crystal  symmetry  functional  result
rhombohedral GeMnO₆Ti₂  R3, rhombohedral  r2SCAN+U  mean onsite force constant of the manganese atoms 95 N/m; mean onsite force constant of the titanium atoms 339 N/m; mean onsite force constant of the germanium atoms 155 N/m; mean onsite force constant of the oxygen atoms 173 N/m
Zn3GaCr8S16  R3m  DFT-r2SCAN  mean onsite force constant of the zinc atoms 102 N/m; mean onsite force constant of the gallium atoms 145 N/m; mean onsite force constant of the chromium atoms 195 N/m; mean onsite force constant of the sulfur atoms 155 N/m
hexagonal BLa₃O₉Te  P6₃, hexagonal  DFT-r2SCAN  mean onsite force constant of the lanthanum atoms 192 N/m; mean onsite force constant of the boron atoms 625 N/m; mean onsite force constant of the tellurium atoms 727 N/m; mean onsite force constant of the oxygen atoms 229 N/m
rhombohedral BiLuO₃  R3c, rhombohedral  DFT-r2SCAN  mean onsite force constant of the lutetium atoms 251 N/m; mean onsite force constant of the bismuth atoms 189 N/m; mean onsite force constant of the oxygen atoms 147 N/m
orthorhombic Nd₂S₅Sn  Pbam, orthorhombic  DFT-r2SCAN  mean onsite force constant of the neodymium atoms 121 N/m; mean onsite force constant of the tin atoms 154 N/m; mean onsite force constant of the sulfur atoms 108 N/m
O3-type NaCrS2  R-3m  DFT-r2SCAN  mean onsite force constant of the sodium atoms 41 N/m; mean onsite force constant of the chromium atoms 183 N/m; mean onsite force constant of the sulfur atoms 129 N/m
monoclinic TiF₄ (titanium tetrafluoride)  P2₁/c, monoclinic  r2SCAN+rVV10  mean onsite force constant of the titanium atoms 535 N/m; mean onsite force constant of the fluorine atoms 163 N/m
monoclinic KP₂S₇V  C2, monoclinic  DFT-r2SCAN  mean onsite force constant of the potassium atoms 11 N/m; mean onsite force constant of the vanadium atoms 155 N/m; mean onsite force constant of the phosphorus atoms 365 N/m; mean onsite force constant of the sulfur atoms 155 N/m
alpha-tin monosulfide  -  r2SCAN+rVV10  mean onsite force constant of the tin atoms 84 N/m; mean onsite force constant of the sulfur atoms 85 N/m
α-WB  I41/amd  DFT-r2SCAN  mean onsite force constant of the tungsten atoms 318 N/m; mean onsite force constant of the boron atoms 216 N/m
orthorhombic CdCu₂S₂SnTe₂  Fmm2, orthorhombic  r2SCAN+rVV10  mean onsite force constant of the copper atoms 58 N/m; mean onsite force constant of the cadmium atoms 81 N/m; mean onsite force constant of the tin atoms 169 N/m; mean onsite force constant of the tellurium atoms 128 N/m; mean onsite force constant of the sulfur atoms 118 N/m
NASICON-type AgHf₂O₁₂P₃  -  DFT-r2SCAN  mean onsite force constant of the silver atoms 33 N/m; mean onsite force constant of the hafnium atoms 415 N/m; mean onsite force constant of the phosphorus atoms 1022 N/m; mean onsite force constant of the oxygen atoms 356 N/m
tetragonal MgO₉V₄  P4/n, tetragonal  r2SCAN+U  mean onsite force constant of the magnesium atoms 62 N/m; mean onsite force constant of the vanadium atoms 570 N/m; mean onsite force constant of the oxygen atoms 252 N/m
zinc-blende InSb  F-43m  r2SCAN+rVV10  mean onsite force constant of the indium atoms 111 N/m; mean onsite force constant of the antimony atoms 130 N/m
monoclinic Ba₂Mg₂P₃  C2/m, monoclinic  r2SCAN+rVV10  mean onsite force constant of the barium atoms 70 N/m; mean onsite force constant of the magnesium atoms 89 N/m; mean onsite force constant of the phosphorus atoms 102 N/m
rhombohedral Bi₂GaNiO₆  R3, rhombohedral  r2SCAN+U  mean onsite force constant of the bismuth atoms 197 N/m; mean onsite force constant of the nickel atoms 185 N/m; mean onsite force constant of the gallium atoms 238 N/m; mean onsite force constant of the oxygen atoms 151 N/m